We ran DFT (r2SCAN) on LaMn4Ga8 (I4/mmm) and found that its mean Bader charge (La) is 1.38 e, its mean Bader charge (Mn) is 0.24 e and its mean Bader charge (Ga) is -0.29 e.
When Ag3Sn3Se8 (R-3m) is calculated with r2SCAN+rVV10, the mean Bader charge (Ag) is 0.38 e, the mean Bader charge (Sn) is 1.36 e and the mean Bader charge (Se) is -0.65 e.
When MoFe4Pt (F-43m) is calculated with DFT (r2SCAN), the mean Bader charge (Mo) is 0.68 e, the mean Bader charge (Fe) is 0.09 e and the mean Bader charge (Pt) is -1.05 e.
When La3RuTe2 (I4/mmm) is calculated with r2SCAN+rVV10, the mean Bader charge (La) is 1.43 e, the mean Bader charge (Ru) is -1.77 e and the mean Bader charge (Te) is -1.26 e.
When Rb2Nb3O5Cl7 (C2/c) is calculated with DFT (r2SCAN), the mean Bader charge (Rb) is 0.89 e, the mean Bader charge (Nb) is 2.75 e, the mean Bader charge (O) is -1.09 e and the mean Bader charge (Cl) is -0.65 e.
When CaCuSbTe3 (P2_1/m) is calculated with r2SCAN+rVV10, the mean Bader charge (Ca) is 1.46 e, the mean Bader charge (Cu) is 0.11 e, the mean Bader charge (Sb) is 0.73 e and the mean Bader charge (Te) is -0.77 e.
When TeSe (Fm-3m) is calculated with r2SCAN+rVV10, the mean Bader charge (Te) is 0.29 e and the mean Bader charge (Se) is -0.29 e.
We ran DFT (r2SCAN) on SmOCl (samarium oxychloride) (P4/nmm) and found that its mean Bader charge (Sm) is 2.17 e, its mean Bader charge (O) is -1.38 e and its mean Bader charge (Cl) is -0.80 e.